At the LAK on r2SCAN geometries level, a Ga atom (neighbours O at 1.81, 1.84, 1.84 and 1.89 Å; nearest metal Zn at 2.87 Å; 3.58 Å from the defect) at interstitial H (charge +1; as a hydroxyl; nearest metals Zn at 2.4 Å, Ga at 2.4 Å, Ga at 2.6 Å, Zn at 2.6 Å and Ga at 2.8 Å) in amorphous Ga-Zn oxide (Ga:Zn = 2:1) (remark: such values missed their lab check; a learned potential made the glass; includes a lasting rearrangement of the glass) shows a ⁷¹Ga QCC (C_Q) of 18.5 MHz and a quadrupolar asymmetry of 0.12.
According to r2SCAN, a Ga atom (bonded to 6 O; 3.92 Å from the defect) at an O vacancy (charge 0; the missing O was bonded to 3 Ga; nearest metals Ga at 1.4 Å, Ga at 1.8 Å, Ga at 2.2 Å, Ga at 3.4 Å and Ga at 3.4 Å) in amorphous In-Ga oxide (In:Ga = 1:5) (remark: such values missed their lab check; a learned potential made the glass) has a ⁷¹Ga QCC (C_Q) of 19.2 MHz and a quadrupolar asymmetry of 0.08.